Calculated properties

V<sub>2</sub>WTa<sub>2</sub>C<sub>5</sub> [P3m1, no. 156] by HSE06 → density of states within about 0.2 eV of the Fermi level 0.586 states/eV per atom
HfCa<sub>6</sub>O<sub>8</sub> [Fm-3m, no. 225] by PBEsol (remark: without LO-TO splitting) → highest zone-center phonon frequency 606 cm-1
AlGaZr [Pmma, no. 51] by PET-MAD-S 1.6 (machine-learned potential) (remark: doubtful: it relaxed to a cell whose proportions differ from the given one's by over 8%) → lowest optical phonon at the zone centre (negative if imaginary) 67.66 cm⁻¹
PbSe<sub>2</sub> [I4/mcm, no. 140] by GFN1-xTB (tight binding) → lowest optical phonon at the zone centre (negative if imaginary) 34.72 cm⁻¹
B2 FeSi by HSE12 → calculated band gap 0.00 eV; vs lab value: FeSi (B20, P213): band gap = 0.05 eV (at low temperature, approximate)
VTaNbC3 [C2] by HSE12s → density of states within about 0.4 eV of the Fermi level 0.354 states/eV per atom
AuAgS<sub>2</sub> [C2/m, no. 12], +2% uniaxial strain along [100] by LDA → lowest optical phonon at the zone centre (negative if imaginary) 54.16 cm⁻¹
In<sub>3</sub>Zn<sub>3</sub>Ag<sub>3</sub>TiZr<sub>2</sub> [Cmm2, no. 35] by MACE-MPA-0 (machine-learned potential) → shear modulus (Hill average) 30.66 GPa, Young's modulus (Hill average) 81.94 GPa, highest zone-centre vibration of the computed cell 174.2 cm⁻¹, energy of mixing from TiAgZnIn and ZrAgZnIn in the P4mm structure 3.086 meV/atom, Poisson's ratio (Hill average) 0.337, longitudinal speed of sound in a polycrystal 3.923 km/s
SrCd<sub>2</sub>As<sub>2</sub> [P-3m1, no. 164] by r2SCAN → volume 26.0 Å³/atom
ScYAs [P4/nmm, no. 129] by r2SCAN → formation energy -1.21 eV/atom
SiSbTe3 [P21/m] by rVV10 → formation energy 0.03 eV/atom
Zn<sub>2</sub>Mg<sub>2</sub>S<sub>3</sub>Te [R3m, no. 160], -0.75% biaxial strain in the (0001) plane by M05 → calculated band gap 2.17 eV
antiperovskite InTi<sub>3</sub>N, +1% biaxial strain in the (001) plane by HSE06 → volume 14.3 Å³/atom
AuV<sub>2</sub> [C2/m, no. 12] by r2SCAN+SOC → volume 14.5 Å³/atom
GaIn<sub>2</sub>Te<sub>2</sub>Se [P-3m1, no. 164], +3% biaxial strain in the (11-20) plane, other dimensions held by HSE06 → energy relative to the unstrained cell 11.83 meV/atom, mean in-plane stress, positive in tension 1.640 GPa
CsYS2 [P63/mmc] by SevenNet-l3i5 (machine-learned potential) → formation energy -1.84 eV/atom